Simulation summary

PdW3Ta4 (space group Pmmm)
functional: r2SCAN
nearest-neighbour bond length d(Ta–W): 2.74 Å
nearest-neighbour bond length d(Ta–Pd): 2.80 Å

BiGa3Au4Sr2 (space group P-4m2)
functional: r2SCAN
nearest-neighbour bond length d(Au–Ga): 2.51 Å
nearest-neighbour bond length d(Au–Bi): 2.88 Å
nearest-neighbour bond length d(Sr–Au): 3.43 Å

Pb2Cs2ICl5 (space group Amm2)
functional: r2SCAN+rVV10
nearest-neighbour bond length d(Pb–Cl): 2.80 Å
nearest-neighbour bond length d(Pb–I): 3.17 Å
nearest-neighbour bond length d(Cs–Cl): 3.47 Å

AlPtNiMg (space group F-43m)
functional: r2SCAN
nearest-neighbour bond length d(Mg–Ni): 2.61 Å
nearest-neighbour bond length d(Mg–Pt): 2.61 Å
nearest-neighbour bond length d(Ni–Al): 2.61 Å

Ga6Fe6U (space group Immm)
functional: r2SCAN
minimum Fe–Fe interatomic distance: 2.49 Å
nearest-neighbour bond length d(Fe–Ga): 2.52 Å
minimum Ga–Ga interatomic distance: 2.61 Å
nearest-neighbour bond length d(U–Ga): 2.92 Å

SnCdTlCl5 (space group C2/c)
functional: r2SCAN+rVV10
nearest-neighbour bond length d(Cd–Cl): 2.47 Å
nearest-neighbour bond length d(Sn–Cl): 2.74 Å
nearest-neighbour bond length d(Tl–Cl): 3.05 Å

Ga3Mg5 (space group Fmmm)
functional: r2SCAN
nearest-neighbour bond length d(Mg–Ga): 2.93 Å

ReTl2Cl2F4 (space group C2/m)
functional: r2SCAN+rVV10
nearest-neighbour bond length d(Re–F): 1.96 Å
nearest-neighbour bond length d(Re–Cl): 2.36 Å
nearest-neighbour bond length d(Tl–F): 2.85 Å